Simulation summary

mu-Nb6Co7 (R-3m) | PET-OMat-S (machine-learned potential) | heat of formation -0.17 eV per atom
Zn3Mg3Se5Te (C2/m) | PET-MAD-S 1.6 (machine-learned potential) | heat of formation -0.92 eV per atom
TlGeP (P3m1) | DFT (r2SCAN) | heat of formation 0.12 eV per atom
CaSrSc4O8 (P-31m) | SCAN+rVV10 | heat of formation -3.41 eV per atom